Computed values

Ru2Al3 in I4/mmm, No. 139 / r²SCAN / intrinsic resistivity at 300 K: 8.4 μΩ-cm
bcc Na, (111) biaxial strain, ε = -1.5% / r²SCAN / intrinsic resistivity at 300 K: 3.0 μΩ-cm [experiment: unstrained Na (Im-3m): resistivity 4.88 μΩ cm (298 K)]
AlB2-type ScB2 / r²SCAN / intrinsic resistivity at 300 K: 8.7 μΩ-cm [experiment: resistivity 55 μΩ cm]
Ni6Ge2Si in P-62m, No. 189, (0001) biaxial strain, ε = -2% / PBEsol / intrinsic resistivity at 300 K: 19.1 μΩ-cm
PtAlSi in F-43m, No. 216, using the PtGaSi cell parameters / PBEsol / intrinsic resistivity at 300 K: 11.2 μΩ-cm
CaScTeSe in R3m, on the lattice of CaYTeSe / PBEsol / intrinsic resistivity at 300 K: 53.0 μΩ-cm
Mg2IrAl3 in P63/mmc / PBEsol / intrinsic resistivity at 300 K: 26.1 μΩ-cm
Hf4Ga2CN in P-3m1, No. 164 / r²SCAN / intrinsic resistivity at 300 K: 30.0 μΩ-cm